* Rh$_2$Ni$_3$, (0001)-oriented film, t$_{film}$ ≈ 10 Å, surface ∥ parent {111}_cubic, outermost Ni → Co: hybrid DFT (HSE06) net magnetization 1.38 μB/atom